| Crystal | System | Functional | Remark | Core-level Hf 4f7/2 binding-energy shift (relative to the substrate's own line) [eV] |
|---|---|---|---|---|
| hydroxylated (-111) face of monoclinic-phase HfO2 bearing 2.3 terminal and 2.3 bridging OH groups per square nanometer | surface Hf atom (bonded to 6 O, and to C of the adsorbate; 1.5 Å below the adsorbate-free surface's top heavy atom; one of 2 alike) beside intact adsorbed MgCp2, at a coverage of 0.76/nm² | HSE06 ΔSCF on r²SCAN+rVV10 geometries | its lab check passed, but had no case like this; partly dissociated, with a bond stretched by over 18%; less sure for a transition metal in a compound | 0.01 |